According to GGA-PBEsol, RhV (P2/m, No. 10) has an energy of formation of -0.40 eV per atom.
According to DFT-LDA, Al2GaP3 (P3m1, No. 156) (at p = 1.5 GPa) has a calculated smallest direct gap of 2.185 eV.